DFT results

r²SCAN gives S13Sb6Tl7 (space group R-3) a formation energy of -0.37 eV/atom.

r2SCAN+U gives CdNi4Mn7F24 (space group Cmm2) an atomic volume of 12.7 Å³ per atom.